| Crystal | Space group | Functional | Remark | Result | lab value |
|---|---|---|---|---|---|
| alpha-NdB3O6 | - | HSE06 hybrid DFT | 4f levels left out | calculated least direct gap 7.45 eV | - |
| CsBr2F7 | P21/c | r2SCAN meta-GGA | - | calculated least direct gap 3.23 eV | - |
| Cs2PuBr2Cl4 | I4/mmm | HSE06 hybrid DFT | - | calculated least direct gap 2.85 eV | - |
| C6H10Cl2CuN14 | P21/c | HSE06 hybrid DFT | - | calculated least direct gap 3.45 eV | - |
| VInHgCl6 | C2, no. 5 | HSE06 hybrid DFT | - | calculated least direct gap 1.38 eV; calculated band gap with spin-orbit coupling 1.35 eV | - |
| NaAsSe3 | P2_1, no. 4 | HSE06 hybrid DFT | - | calculated least direct gap 1.48 eV; calculated band gap with spin-orbit coupling 1.36 eV | - |
| CrSeCl | P3m1 | HSE06 hybrid DFT | - | calculated least direct gap 2.93 eV | - |
| AlGa4Sb5 | R3m, no. 160 | HSE06 hybrid DFT | - | calculated least direct gap 0.97 eV; calculated band gap with spin-orbit coupling 0.74 eV; calculated least direct gap with spin-orbit coupling 0.74 eV | Al0.2Ga0.8Sb (alloy, F-43m): band gap 0.94 eV (300 K, cast ingot, p-type 8.6e17 to 2.8e18 cm-3, optical) |